Simulation summary

- lanthanum cobalt copper germanide (La2CoCuGe4) in Amm2, #38: r²SCAN electrons per atom (filled shells, Cu 3d) 9.7, band centre from the Fermi level (filled shells, Cu 3d) -3.63 eV, electrons per atom (filled shells, Ge 4s) 1.4, band centre from the Fermi level (filled shells, Ge 4s) -8.72 eV, electrons per atom (filled shells, Ge 4p) 2.8, band centre from the Fermi level (filled shells, Ge 4p) -3.00 eV
- Cr1 P1 S1 Se3 in C2/m, #12: r2SCAN+rVV10 electrons per atom (filled shells, Cr 3d) 4.7, band centre from the valence band top (filled shells, Cr 3d) -2.32 eV, electrons per atom (filled shells, P 3p) 2.9, electrons per atom (filled shells, Se 4p) 4.4, band centre from the valence band top (filled shells, Se 4p) -2.77 eV, electrons per atom (filled shells, S 3p) 4.4
- C9H19BN4O5 in Cc, #9: r2SCAN+rVV10 electrons per atom (filled shells, O 2p) 4.7, band centre from the valence band top (filled shells, O 2p) -4.04 eV, electrons per atom (filled shells, N 2p) 3.1, band centre from the valence band top (filled shells, N 2p) -5.50 eV
- barium gold indium germanide (Ba2Au3In4Ge) in P-4m2, #115: r²SCAN electrons per atom (filled shells, Ba 5p) 6.0, band centre from the Fermi level (filled shells, Ba 5p) -13.78 eV, electrons per atom (filled shells, Au 5d) 9.6, band centre from the Fermi level (filled shells, Au 5d) -4.67 eV, electrons per atom (filled shells, In 5s) 1.4, band centre from the Fermi level (filled shells, In 5s) -5.37 eV
- CsCd2Zn2As3 in P4mm: r2SCAN+rVV10 electrons per atom (filled shells, As 4s) 1.8, band centre from the valence band top (filled shells, As 4s) -10.67 eV, electrons per atom (filled shells, As 4p) 4.6, band centre from the valence band top (filled shells, As 4p) -2.53 eV
- C6H15N3O9 in P21: r2SCAN+rVV10 electrons per atom (filled shells, C 2p) 2.4, band centre from the valence band top (filled shells, C 2p) -5.28 eV, electrons per atom (filled shells, H 1s) 0.5, band centre from the valence band top (filled shells, H 1s) -6.11 eV, electrons per atom (filled shells, O 2p) 4.7, band centre from the valence band top (filled shells, O 2p) -3.14 eV
- O12 P3 V1 Zr1 in R3c, #161: r²SCAN electrons per atom (filled shells, Zr 4d) 1.7, band centre from the valence band top (filled shells, Zr 4d) -4.02 eV, electrons per atom (filled shells, V 3d) 2.9, band centre from the valence band top (filled shells, V 3d) -4.25 eV, electrons per atom (filled shells, P 3p) 1.0, band centre from the valence band top (filled shells, P 3p) -5.15 eV
- As1 Au1 Cu2 S4 in I-42m, #121: r²SCAN electrons per atom (filled shells, As 4p) 2.7, electrons per atom (filled shells, S 3p) 4.7, band centre from the Fermi level (filled shells, S 3p) -4.55 eV
- brownmillerite Sr2MnGaO5: r2SCAN+U electrons per atom (filled shells, O 2p) 5.2, band centre from the valence band top (filled shells, O 2p) -2.03 eV
- platinum silver antimonide (PtAgSb) in F-43m, #216: r²SCAN electrons per atom (filled shells, Pt 5d) 9.1, band centre from the Fermi level (filled shells, Pt 5d) -3.45 eV, electrons per atom (filled shells, Ag 4d) 9.8, band centre from the Fermi level (filled shells, Ag 4d) -4.58 eV, electrons per atom (filled shells, Sb 5s) 1.7, band centre from the Fermi level (filled shells, Sb 5s) -9.79 eV
- NaNiAsO4 in R-3: r2SCAN+U electrons per atom (filled shells, Ni 3d) 8.2, band centre from the valence band top (filled shells, Ni 3d) -2.24 eV, electrons per atom (filled shells, As 4s) 0.5, band centre from the valence band top (filled shells, As 4s) -8.71 eV, electrons per atom (filled shells, As 4p) 1.2, band centre from the valence band top (filled shells, As 4p) -4.83 eV
- In2 O49 P12 Si2 Ti6 in R-3, #148: r²SCAN electrons per atom (filled shells, In 5s) 0.5, band centre from the valence band top (filled shells, In 5s) -6.72 eV, electrons per atom (filled shells, In 5p) 0.7, band centre from the valence band top (filled shells, In 5p) -5.02 eV, electrons per atom (filled shells, Ti 3d) 1.9, band centre from the valence band top (filled shells, Ti 3d) -3.89 eV